HISS run on TaZr4C4 (100) (I4/m), 10.9 Å film (remark: doubtful: it includes the strain energy of another functional's geometry) finished: surface energy = 2.52 J/m2
HSE06 run on PdTl2Br2Cl4 (I4/mmm), (100) surface, 10.4 Å film finished: theoretical band gap = 1.72 eV
HSE06 run on Au3GaAl2 (P21/m), neutral Al-on-Ga antisite, 24-atom cell finished: density of states within about 0.4 eV of the Fermi level = 0.231 states/eV per atom
r²SCAN run on Zr3Mg (Pmmn) finished: density of states within about 0.4 eV of the Fermi level = 1.020 states/eV per atom
N12-SX run on PtOF2, sheet finished: electron affinity = 7.80 eV
PBEsol run on Nb2LiO4 (Pnnm) finished: density of states within about 0.4 eV of the Fermi level = 0.494 states/eV per atom
r²SCAN run on CdZn2O3 (Pm), N substituting for O (site 4 of 6), 8.33% N finished: net spin moment of the cell = 1 μB, largest spin moment on one atom = 0.589 μB
HSE06 run on Sn2Ge3SeTe4 (100) (Imm2), 8.4 Å film (remark: doubtful) finished: theoretical band gap = 0.73 eV